Simulation summary

DFT (PBE) run on As2BaCu2(101) in I4/mmm, 11.8 Å thick film finished: electronic density of states near the Fermi level (within about 0.2 eV) = 0.444 states/eV per atom
DFT (PBEsol) run on ordered W0.5Mo0.5(100) in Cmmm, 7.9 Å thick film finished: electronic density of states near the Fermi level (within about 0.2 eV) = 1.297 states/eV per atom
DFT (PBE) run on AlFe2W(110) in Fm-3m, 6.2 Å thick film (remark: not the ground state) finished: electronic density of states near the Fermi level (within about 0.2 eV) = 0.907 states/eV per atom, spin polarization ratio near the Fermi energy = -3.01 %, highest spin magnetic moment among all atomic sites = 0.094 μB
RPBE run on CsCl-type AlRu(110), 6.4 Å thick film finished: electronic density of states near the Fermi level (within about 0.2 eV) = 0.928 states/eV per atom
DFT (PBE) run on Co3Cu2(001) in Immm, 12.6 Å thick film finished: electronic density of states near the Fermi level (within about 0.2 eV) = 1.023 states/eV per atom, spin polarization ratio near the Fermi energy = -67.04 %, highest spin magnetic moment among all atomic sites = 1.662 μB
DFT (PBEsol) run on GaPd2Sb, (100) slab, approximately 7 Å thick, indexed in the ordered unit cell, with As on the outermost Sb sites finished: electronic density of states near the Fermi level (within about 0.2 eV) = 0.490 states/eV per atom
PW91 run on Au3Cu in Pm-3m finished: electronic density of states near the Fermi level (within about 0.2 eV) = 0.315 states/eV per atom, average band velocity magnitude at EF = 8.284 10⁵ m/s
DFT (r2SCAN) run on SbSn(100) in I-4m2, 8.9 Å thick film (remark: doubtful) finished: electronic density of states near the Fermi level (within about 0.2 eV) = 0.377 states/eV per atom
PBE+D4 run on Bi3Se4 in R-3m finished: electronic density of states near the Fermi level (within about 0.2 eV) = 0.396 states/eV per atom
DFT (r2SCAN) run on Au(110), 5.7 Å thick film finished: electronic density of states near the Fermi level (within about 0.2 eV) = 0.353 states/eV per atom
DFT (r2SCAN) run on FeCo, (110) film, about 10 Å thick, with Mn for the outermost Co finished: electronic density of states near the Fermi level (within about 0.2 eV) = 0.650 states/eV per atom, spin polarization ratio near the Fermi energy = -52.01 %, highest spin magnetic moment among all atomic sites = 3.537 μB
DFT (PBE) run on LaIn3 in Pm-3m, (111) surface, 10.8 Å film finished: electronic density of states near the Fermi level (within about 0.2 eV) = 0.554 states/eV per atom